Simulation summary

At the r2SCAN level, rhombohedral Fe1 Mo1 Ti3 V3 in R-3, No. 148 (2/2 SL) shows a formation energy per atom of 0.08 eV atom⁻¹. At the PBEsol level, B2 MnRh shows a formation energy per atom of -0.08 eV atom⁻¹. At the r2SCAN level, cubic H1 Ho1 O1 in F-43m, No. 216 shows a formation energy per atom of -2.56 eV atom⁻¹. According to PET-OMat-S (machine-learned potential), monoclinic ordered NbMo2.5W2.5 in P2/c, No. 13 (2/2 SL) has a bulk elastic modulus of 255 GPa. According to HSE06, Hf3Zr3Pt4Ni2 in Pm (1 + 1 superlattice) has a calculated energy band gap of 0.00 eV. According to PET-OMat-S (machine-learned potential), HfZrNi2Au2Al2 in P-3m1 (2 + 2 superlattice) has a polycrystalline shear modulus in the Voigt-Reuss-Hill approximation of 56.32 GPa, a VRH Young's modulus of 149.0 GPa, an elastic stiffness coefficient c11 of 223.2 GPa, an elastic stiffness coefficient c12 of 110.4 GPa, an elastic stiffness coefficient c13 of 94.61 GPa and an elastic stiffness coefficient c33 of 215.3 GPa. At the HSEsol level, monoclinic Ag1 H4 Li3 Se4 in P2, No. 3 shows a hole effective mass mh* harmonically averaged over directions of 0.697 mₑ. At the WC level, tetragonal Ge1 Mg2 N4 Si1 in I-4, No. 82 (remark: doubtful: it includes the strain energy of another functional's geometry) shows a formation energy per atom of -1.11 eV atom⁻¹.